## monoclinic Ga2O3, P_{O} center, at the O site with 3 Ga neighbors (average distance 1.91 Å), spin moment 1 μB in the 0 charge state and 0 μB in the -1 charge state
HISS results
remark: one charge is never the lowest (negative U); such values missed their lab check
vertical emission energy if radiative (electron capture at charge 0): 0.65 eV
vertical photoionization energy (electron release from charge -1): 3.10 eV

## glassy Hf2Si2O5N2, one He atom
r2SCAN+rVV10 results
remark: not checked against measurements; a learned potential made the glass; in some cells a structure isn't fully relaxed
solution energy at the lowest site (from the free gas, negative if bound, median over 5 cells): -0.01 eV
solution energy at the lowest site with zero-point energy (from the free gas, negative if bound, median over 5 cells): 0.02 eV

## amorphous InGaZnO4 of low density (4.75 g/cm³), O atom (neighbours Zn at 1.99 Å (which has 4 O), In at 2.03 Å (5 O), In at 2.08 Å (5 O)), defect-free, quenched sample 7, 1 eV broadening, energy scale calibrated to ZnO's measured peak
r2SCAN with a full core hole results
remark: not checked against measurements; a learned potential made the glass
peak cross-section of the O K-edge absorption (1st of 4 peaks): 0.88 Mb
peak cross-section of the O K-edge absorption (2nd of 4 peaks): 0.84 Mb
peak cross-section of the O K-edge absorption (3rd of 4 peaks): 0.57 Mb
peak cross-section of the O K-edge absorption (4th of 4 peaks): 0.37 Mb

## attack by H2O2, with retention of its O–O bond, that ruptures the Si–O bond of a SiF3-OSiH3 cluster representing SiO2 in aqueous medium, 3 additional explicit waters, etchant concentration 1 mol/L, associative mechanism, alternative to the lowest-energy path located
PBE0-D3(BJ)/SMD//B3LYP-D4 results
remark: this method missed its lab check
Gibbs energy barrier at 25 °C (largest rise from the reactants or any minimum reached first): 66.7 kJ/mol